amorphous InGaZnO4 quenched at 270 K/ps, O atom (bonded to 2 In and 1 Ga; 3.06 Å from the defect) at an O vacancy holding one H (charge -1; as H on metal; the missing O was bonded to 2 In, 1 Ga and 1 Zn; nearest metals In at 1.9 Å, Ga at 1.9 Å, Zn at 2.0 Å, In at 2.7 Å and Ga at 3.6 Å) | HSE06 on r²SCAN geometries (remark: such values missed their lab check; a learned potential made the glass; it may ionize in a larger cell; metals trap two of the electrons, and in HSE06 such forms are almost never as stable as charge +1) | ¹⁷O quadrupolar coupling constant C_Q: 6.02 MHz